Calculated properties

crystal	symmetry	system	theory	result
Mg6GeO8	#225	ε_biax = +1.6% in the (001) plane, all other strains zero	rigid-ion Morse (force field)	strain energy per atom 5.203 meV/atom; ⟨σ∥⟩ (tension positive) 4.893 GPa
alpha-PbO2	Pbcn	+1.6% uniaxial strain along [001], other dimensions held	DFT (PBEsol)	strain energy per atom 1.634 meV/atom; σ (uniaxial, tension positive) 2.825 GPa
HfO	P-62m	-3% uniaxial strain along [11-20], other dimensions held	r2SCAN meta-GGA	strain energy per atom 14.45 meV/atom; σ (uniaxial, tension positive) -12.71 GPa
Sr2Ag2PSb	#187	(10-10)-plane biaxial strain: +1.5%	r2SCAN meta-GGA	strain energy per atom 3.259 meV/atom; ⟨σ∥⟩ (tension positive) 1.358 GPa
SrAg2S2	#141	+1.5% strain along [100], no Poisson relaxation	SevenNet-0 (machine-learned potential)	strain energy per atom 0.837 meV/atom; σ (uniaxial, tension positive) 0.710 GPa
La7YO12	Pm	-1.6% biaxial strain in the (001) plane	r2SCAN meta-GGA	strain energy per atom 5.894 meV/atom; ⟨σ∥⟩ (tension positive) -3.694 GPa
Co4Cu3	#139	-1% uniaxial strain parallel to [100]	MACE-MPA-0 (machine-learned potential)	strain energy per atom 0.715 meV/atom; σ (uniaxial, tension positive) -2.049 GPa
InGaMgO4	R3m	+1.6% biaxial strain in the (0001) plane, other dimensions held	DFT (PBEsol)	strain energy per atom 6.323 meV/atom; ⟨σ∥⟩ (tension positive) 5.559 GPa
Mg2CdZnTe4	#8	-1% uniaxial strain parallel to [001]	MACE-MPA-0 (machine-learned potential)	strain energy per atom 0.398 meV/atom; σ (uniaxial, tension positive) -0.377 GPa
CIF3	Cmc21	-1.5% biaxial strain in the (010) plane	r2SCAN+D3(BJ)	strain energy per atom 1.374 meV/atom; ⟨σ∥⟩ (tension positive) -0.311 GPa
Ca3Ga2O6	I4/mmm	-1% uniaxial strain along [100]	SCAN	strain energy per atom 0.236 meV/atom; σ (uniaxial, tension positive) -0.565 GPa
cubic tin(II) telluride	-	-2.4% uniaxial strain parallel to [001]	HSE06 hybrid DFT	strain energy per atom 9.393 meV/atom; σ (uniaxial, tension positive) -5.288 GPa
V11Co	#71	+1.2% uniaxial strain parallel to [001]	PET-OMat-S (machine-learned potential)	strain energy per atom 0.268 meV/atom; σ (uniaxial, tension positive) 0.572 GPa
HfGa2-type TiAl2	-	(001)-plane biaxial strain: -1.5%	PET-OMAD-S (machine-learned potential)	strain energy per atom 4.757 meV/atom; ⟨σ∥⟩ (tension positive) -3.420 GPa
PdN2F14	#87	(001)-plane biaxial strain: +4.5%	PET-OMAD-S+D3(BJ) (machine-learned potential)	strain energy per atom 2.720 meV/atom; ⟨σ∥⟩ (tension positive) 0.656 GPa
Zn7Cu	#69	(010)-plane biaxial strain: -1.5%	SevenNet-l3i5 (machine-learned potential)	strain energy per atom 1.523 meV/atom; ⟨σ∥⟩ (tension positive) -1.161 GPa